{"compound": "ThTlInF6", "space_group": "P-6", "method": "SCAN+rVV10", "remark": "doubtful: the cell and its end members may not have kept one structure", "mixing enthalpy with respect to P-62m ThTl2F6 and P-62m ThIn2F6 [meV/atom]": -0.384}